Simulation summary

DFT-HSE06 run on Ga4NiCo2Ir in R-3m, #166, (10-10) facet, 3.6 Å film finished: workfunction = 4.3 eV